When S<sub>i</sub> diffusion in anatase (O<sub>2</sub>Ti) (path: the lowest for long-range travel, charge +2) is calculated with r2SCAN (remark: a rival form or path lies close; not checked against measurements), the activation energy for migration under hydrostatic strain, volume change -1.5% is 1.203 eV, the activation energy for migration under hydrostatic strain, volume change +1.5% is 1.077 eV, the hopping barrier for (001) biaxial strain of -2% is 0.972 eV, the hopping barrier for (001) biaxial strain of +2% is 1.262 eV, the migration energy at -1% strain under uniaxial stress along [100], most favorable orientation is 1.108 eV and the migration energy at +1% strain under uniaxial stress along [100], most favorable orientation is 1.160 eV.
We ran r2SCAN on Cu migration by the interstitial mechanism in Si2N2O (space group Cmc21) (path: the lowest for long-range travel along one line, charge 0) (remark: the supercell may bias an open shell's anisotropy; not checked against measurements) and found that its activation energy for migration under hydrostatic strain, volume change -1.5% is 0.289 eV, its activation energy for migration under hydrostatic strain, volume change +1.5% is 0.264 eV, its hopping barrier for (001) biaxial strain of -2% is 0.385 eV, its hopping barrier for (001) biaxial strain of +2% is 0.195 eV, its migration energy at -1% strain under uniaxial stress along [100] is 0.298 eV and its migration energy at +1% strain under uniaxial stress along [100] is 0.267 eV.
We ran r2SCAN on Sb<sub>i</sub> diffusion in theta-Al<sub>2</sub>O<sub>3</sub> (path: the lowest for long-range travel along one line, charge -1) (remark: not checked against measurements) and found that its activation energy for migration under hydrostatic strain, volume change -1.5% is 0.386 eV, its activation energy for migration under hydrostatic strain, volume change +1.5% is 0.258 eV, its hopping barrier for (001) biaxial strain of -2% is 0.367 eV, its hopping barrier for (001) biaxial strain of +2% is 0.334 eV, its migration energy at -1% strain under uniaxial stress along [100] is 0.322 eV and its migration energy at +1% strain under uniaxial stress along [100] is 0.317 eV.
We ran r2SCAN on Ar<sub>i</sub> diffusion in cubic O<sub>3</sub>Sc<sub>2</sub> (path: the lowest for long-range travel, charge 0) (remark: not checked against measurements) and found that its activation energy for migration under hydrostatic strain, volume change -1.5% is 2.759 eV, its activation energy for migration under hydrostatic strain, volume change +1.5% is 2.713 eV, its E<sub>m</sub> at -2% biaxial (001) in-plane strain, most favourable orientation is 2.516 eV, its E<sub>m</sub> at +2% biaxial (001) in-plane strain, most favourable orientation is 2.457 eV, its migration energy at -1% strain under uniaxial stress along [110], most favorable orientation is 2.711 eV and its migration energy at +1% strain under uniaxial stress along [110], most favorable orientation is 2.729 eV.
When He<sub>i</sub> diffusion in hafnon (HfO<sub>4</sub>Si) (path: the lowest for long-range travel along one line, charge 0) is calculated with r2SCAN (remark: not checked against measurements), the activation energy for migration under hydrostatic strain, volume change -1.5% is 0.062 eV, the activation energy for migration under hydrostatic strain, volume change +1.5% is 0.052 eV, the hopping barrier for (001) biaxial strain of -2% is 0.081 eV, the hopping barrier for (001) biaxial strain of +2% is 0.039 eV, the migration energy at -1% strain under uniaxial stress along [100], most favorable orientation is 0.088 eV and the migration energy at +1% strain under uniaxial stress along [100], most favorable orientation is 0.076 eV.
We ran r2SCAN on Ge migration by the interstitial mechanism in BN (space group F-43m) (path: the lowest for long-range travel, charge 0) (remark: not checked against measurements) and found that its activation energy for migration under hydrostatic strain, volume change -1.5% is 6.046 eV, its activation energy for migration under hydrostatic strain, volume change +1.5% is 6.067 eV, its E<sub>m</sub> at -2% biaxial (001) in-plane strain, most favourable orientation is 6.617 eV, its migration energy at -1% strain under uniaxial stress along [110], most favorable orientation is 6.158 eV and its migration energy at +1% strain under uniaxial stress along [110], most favorable orientation is 6.103 eV.